- dipalladium silicide in P6̄2m, -2% biaxial strain in the (10-10) plane: r2SCAN+rVV10 average DOS within approximately ±0.2 eV of the Fermi level 0.192 states/eV per atom, E_strained − E_unstrained 6.851 meV atom⁻¹, average of the two in-plane principal stresses (tension taken as positive) -4.255 GPa
- ZrHfCu in P4/mmm: optB86b-vdW (remark: doubtful: it includes the strain energy of another functional's geometry) ΔE (vs. P4/nmm phase) -0.35 meV atom⁻¹
- LiO₂Br in Cmcm: r2SCAN+D3(BJ) (remark: doubtful) direction-averaged hole mass mh (harmonic mean) 3.108 mₑ
- In3Al5N7P in P3m1: hybrid DFT (HSE06) theoretical band gap 0.0 eV
- In₅Ga₃N₈ in C222: DFT-PBEsol (remark: doubtful: the gap is so narrow that the bands may be crossed or inverted) theoretical band gap 0.1 eV
- CoNi in Pm-3m: PET-OMat-S (machine-learned potential) ΔE (vs. P4/mmm phase) 150.1 meV atom⁻¹
- V₅Ge₃ in P6₃/mcm, +1% uniaxial strain along [1-100]: DFT (r2SCAN) (remark: doubtful) mean transverse strain ε_trans -0.232 %
- Si₃C₄ in C2/m: DFT (r2SCAN) average electron effective mass 0.40 mₑ
- K₅AgO₂Te in P4/mmm: hybrid DFT (HSE06) theoretical minimum direct band gap 2.808 eV
- HfPd₂Te₃Se₃ in P3m1: WC average DOS within approximately ±0.2 eV of the Fermi level 0.386 states/eV per atom
- CaAuAs in P6̄2m: PET-OMAD-S (machine-learned potential) θD from the mean sound velocity 241.4 K
- Mn₂Co₃Au₃ in Pmmm: DFT-PBEsol wavenumber of the lowest-lying optical phonon at the Brillouin zone centre (negative if imaginary) 77.76 1/cm